Calculated properties

When an ultrathin sheet of Hf₃TiS₈ (-1% biaxial strain in its plane) is calculated with GGA-PBEsol, the ionization potential is 6.04 eV.

When a sheet of HfS2 is calculated with GGA-PBE, the ionization potential is 6.40 eV.

We ran r²SCAN on an ultrathin sheet of TiHfS₂Se₂ and found that its ionization potential is 5.83 eV.

We ran GGA-PBEsol on an ultrathin sheet of HfSeTe (remark: doubtful) and found that its ionization potential is 5.44 eV.

We ran GGA-PBE on an ultrathin sheet of AuCl and found that its ionization potential is 5.81 eV.

When an ultrathin sheet of YSbS₃ is calculated with GGA-PBEsol, the ionization potential is 6.18 eV.

We ran GGA-PBE on an ultrathin sheet of SnSe and found that its ionization potential is 4.32 eV.

When a sheet of InAlO3 is calculated with GGA-PBEsol (remark: doubtful), the ionization potential is 7.99 eV.